Ca-doped rocksalt ZnS with 41.7% of the cation sites substituted (zero stress, one Zn28Ca20S48 special quasirandom structure (SQS)) was studied in r2SCAN+rVV10 (remark: not checked against measurements), where its a equals 5.414 Å.

Ruddlesden-Popper Sr4Ti3O10 with 2 Zr for Ti in 2 formula units (lowest arrangement found, stress-free, space group P21/c, the ideal Ruddlesden-Popper cell's axes a ≤ b) was studied in r2SCAN+rVV10 (remark: not checked against measurements; the Ruddlesden-Popper cell can't hold tilts that may lower it), where its lattice constant a equals 3.946 Å, its b-axis lattice constant equals 3.946 Å, its c lattice parameter equals 28.603 Å, its formula unit volume Vfu equals 222.68 Å^3, its mean metal–anion–metal bridging angle between octahedra equals 170.0 degrees and its max. cell-angle deviation from 90° equals 0.1 degrees.

Mg-substituted rocksalt SrO (2 Mg_Sr per 16-f.u. cell) (Cm (No. 8), single SQS cell at zero stress, a ≤ b ≤ c in the pseudocubic setting) was studied in r2SCAN+rVV10 (remark: not checked against measurements), where its lattice constant a equals 5.040 Å, its b-axis lattice constant equals 5.080 Å, its c lattice parameter equals 5.080 Å, its formula unit volume Vfu equals 32.52 Å^3 and its max. cell-angle deviation from 90° equals 0.1 degrees.

Within r2SCAN+rVV10, polar orthorhombic (Pca21) ZrO2 with Sc on 12.5% of the cation sites and compensating vacancies on 3.12% of the O sites ((001) film at +2% biaxial strain, one quasi-random Zr28Sc4O62 cell) (remark: not checked against measurements; the polar phase is strongly distorted) is found to have an a of 5.336 Å, a b lattice parameter of 5.165 Å and a c-axis lattice constant of 5.046 Å.

Within GGA-PBEsol, AlN, layered hexagonal, buckling suppressed by constraint, cation-site dopants Zn (16.7%) and Ti (16.7%) (epitaxially strained to the (0001) plane of the wurtzite phase at 0% biaxial strain, single Al32Zn8Ti8N48 SQS) (remark: not checked against measurements) is found to have an a of 3.168 Å and a c-axis lattice constant of 4.505 Å.

Within DFT-LDA, zb-AlN:Li,V with Li on 12.5% and V on 12.5% of cation sites (zero stress, one Al36Li6V6N48 special quasirandom structure (SQS)) (remark: not checked against measurements) is found to have an a of 4.364 Å.

layered hexagonal (held flat) GaN with Mg on 12.5% of the cation sites and Mo on 4.17% of the cation sites (stress-free, one quasi-random Ga40Mg6Mo2N48 cell) was studied in DFT-LDA (remark: not checked against measurements), where its a equals 3.318 Å and its c-axis lattice constant equals 4.610 Å.

Pca2₁ Hf0.5Zr0.5O2 with Al on 12.5% and Mo on 6.25% of the cation sites (zero stress, one Hf13Zr13Al4Mo2O64 special quasirandom structure (SQS)) was studied in DFT-LDA (remark: not checked against measurements), where its a equals 5.195 Å, its b lattice parameter equals 4.945 Å and its c-axis lattice constant equals 4.978 Å.

AlN, layered hexagonal, buckling suppressed by constraint, cation-site dopants Zn (16.7%) and Zr (16.7%) (epitaxially strained to the (0001) plane of the wurtzite phase at +2% biaxial strain, single Al32Zn8Zr8N48 SQS) was studied in DFT-LDA (remark: not checked against measurements), where its a equals 3.264 Å and its c-axis lattice constant equals 4.468 Å.

zb-AlN:Li,Hf with Li on 12.5% and Hf on 25% of cation sites (zero stress, one Al30Hf12Li6N48 special quasirandom structure (SQS)) was studied in GGA-PBEsol (remark: not checked against measurements), where its a equals 4.540 Å.

Be-doped layered hexagonal ZnO (8.33% of cation sites, layers held flat) (epitaxially strained to the (0001) plane of the wurtzite phase at +1% biaxial strain, single Zn44Be4O48 SQS) was studied in DFT-LDA (remark: not checked against measurements), where its a equals 3.173 Å and its c-axis lattice constant equals 4.795 Å.

Within r²SCAN, ZB Zn0.67Mg0.33O containing 16.7% strontium (cation basis) (zero stress, one Zn24Mg16Sr8O48 special quasirandom structure (SQS)) (remark: not checked against measurements) is found to have an a of 4.697 Å.

Within GGA-PBEsol, vacancy-compensated Ce-doped rocksalt Zn0.67Mg0.33O (Ce on 2.08% and vacancies on 2.08% of all cation sites) (zero stress, one Zn30Mg16CeO48 special quasirandom structure (SQS)) (remark: not checked against measurements) is found to have an a of 4.267 Å.

Within DFT-LDA, rutile-type TiO2 with 2 substitutional Ga on the Ti sublattice and 1 vacancy on the O sublattice per 8-formula-unit cell (lowest-energy arrangement considered, (101) film with in-plane lattice parameters fixed to those of SnO2, SG P1, axes as in ideal rutile) (remark: not checked against measurements; for one orientation of the dopants; the film keeps a shear from its dopants' order) is found to have a lattice constant a of 4.684 Å, a b-axis lattice constant of 4.725 Å and a c lattice parameter of 2.924 Å.

GaN, layered hexagonal, buckling suppressed by constraint, cation-site dopants Ca (16.7%) and Si (16.7%) (epitaxially strained to the (0001) plane of the wurtzite phase at +2% biaxial strain, single Ga32Ca8Si8N48 SQS) was studied in DFT-LDA (remark: not checked against measurements), where its a equals 3.272 Å and its c-axis lattice constant equals 4.780 Å.

zinc blende AlN with Mg on 16.7% of the cation sites and Ge on 16.7% of the cation sites (stress-free, one quasi-random Al32Mg8Ge8N48 cell) was studied in r²SCAN (remark: not checked against measurements), where its a equals 4.431 Å.